DFT results

copper film strained to the in-plane lattice constant of bare cubic TaN(100), 2 ML film by r2SCAN+rVV10 (remark: includes a change of the substrate itself; a form with a torn or sheared substrate is lower; a soft, vacancy-free slab, unlike the real crystal; the slab's layers can slide, which moves energies by 0.2 eV) => workfunction 4.19 eV, nearest-neighbor distance from the first layer to substrate N 2.11 angstrom, Bader charge per atom in the first layer -0.10 e, magnitude of the Hirshfeld spin moment per top-layer atom 0.00 μ_B, first moment of the top layer's d-projected DOS relative to EF -2.54 eV
SiCl adlayer on the Cu(111) surface, 0.9 nm² of surface per periodic cell by rev-vdW-DF2 => work function at a coverage of 5.5 per nm² 5.57 eV, q_Bader per adsorbate (average, 5.5 nm⁻²) 0.04 e, work function at a coverage of 6.7 per nm² 5.70 eV, q_Bader per adsorbate (average, 6.7 nm⁻²) 0.04 e, work function at a coverage of 10.0 per nm² 5.61 eV, q_Bader per adsorbate (average, 10.0 nm⁻²) 0.06 e